DFT results

According to LAK on r²SCAN geometries, an O atom (neighbours Ga at 1.83 Å (which has 3 O), Ga at 1.86 Å (4 O), Zn at 2.05 Å (4 O); 2.79 Å from the defect) at an O vacancy (charge +1; the missing O was bonded to 1 Ga and 3 Zn; nearest metals Ga at 1.8 Å, Zn at 2.1 Å, Zn at 2.2 Å, Zn at 2.2 Å and In at 2.9 Å) in amorphous In-Ga-Zn oxide (In:Ga:Zn = 1:1:2) (remark: not checked against measurements; a learned potential made the glass; it may ionize in a larger cell; this form is never the stable one in HSE06) has an isotropic component of the ¹⁷O hyperfine tensor of -59.2 MHz, a smallest-magnitude principal component of the oxygen-17 hyperfine interaction of -48.5 MHz, a ¹⁷O hyperfine tensor eigenvalue of second-largest magnitude of -48.6 MHz and a principal ¹⁷O HFCC (largest in magnitude) of -80.5 MHz. According to r²SCAN, SnO2 (tetragonal, P42/mnm) with 2.08% Hf occupancy of the Sn site (5.7×10²⁰ cm⁻³) (regularly spaced neutral dopants, constrained to the pristine r2SCAN cell, no SO coupling) (remark: not checked against measurements) has a scattering potential of the dopant for conduction electrons (product of cell volume and r.m.s. matrix element, wave vector change 0.57 Å⁻¹, 1.07 eV from the band edge) of 59 eV Å³. According to LAK on r²SCAN geometries, an O atom (bonded to 3 In and 1 Ga; 2.72 Å from the defect) at an O vacancy (charge +2; the missing O was bonded to 3 In and 1 Ga; nearest metals Ga at 2.0 Å, In at 2.3 Å, In at 2.5 Å, In at 2.7 Å and In at 3.3 Å) in amorphous In-Ga oxide (In:Ga = 1:1) (remark: such values missed their lab check; a learned potential made the glass) has a ¹⁷O quadrupole coupling C_Q (eQV_zz/h) of 1.50 MHz. According to B2GP-PLYP-D3(BJ)//ωB97X-D3(BJ), the gas-phase dissociative ionization e⁻ + Zr(SiMe3)Cl3 → ZrCl3 + SiMe3⁺ + 2 e⁻ (remark: not checked against measurements) has an Eth (thermochemical, 0 K) of 8.69 eV. According to HSE06 ΔSCF on r²SCAN geometries, a hydroxyl's O at an O vacancy holding two H (charge +2) in Ga2O3 in the amorphous phase (remark: a learned potential made the glass; without the cell's charged background, about 0.2 eV higher per unit of positive charge) has a mean O 1s binding energy of 4 sites minus that of all O atoms in the defect-free film of 1.30 eV, an O 1s core-level binding energy shift relative to the O average in the defect-free film (minimum over 4 sites) of 1.10 eV and a shift in O 1s core-electron binding energy (ΔCEBE) from the O average of the film without defects, maximum of 4 sites of 1.62 eV. According to binary-encounter-Bethe (BEB) theory on Hartree-Fock orbitals with an ωB97M-V threshold, gaseous SiHMeCl2 (name: dichloro(methyl)silane) (remark: not checked against measurements) has a total ionization cross section at an incident electron energy of 100 eV of 11.5 Å², a total ionization cross section at an incident electron energy of 200 eV of 8.93 Å², a total ionization cross section at an incident electron energy of 500 eV of 5.11 Å² and a total ionization cross section at an incident electron energy of 1000 eV of 3.06 Å². According to RPBE, Ta substituting for Al at the Σ3 (112)[1-10] symmetric tilt grain boundary in RuAl with the CsCl structure (1 solute atom per 0.87 nm²) (remark: not checked against measurements) has a free-surface minus interface segregation energy per solute atom (Rice-Wang, negative = embrittling), with the most stable site on either fracture surface of 0.13 eV. At the transition-state theory on optB88-vdW//r²SCAN+rVV10 level, the reaction O-H* + MoCl5 → O-MoCl4* + HCl at a full inhibitor layer of acetic acid (bound by AcOH + OH* → C2H3O2* + H2O; 4.1 per nm²), less one molecule per cell, on amorphous TiO2 with 4.1 OH per nm² (1.46 nm² cell, gas at 10 Pa) (remark: not checked against measurements; from a constrained structure, not a true saddle; one patch of a glass that a learned potential made; with estimated vibrations) shows a log10 of net reaction events per site per second at 250 °C, disregarding competing reactions of 4.1, a log10 of net reaction events per site per second at 400 °C, disregarding competing reactions of 4.1 and a log10 of net reaction events per site per second at 550 °C, disregarding competing reactions of 3.9.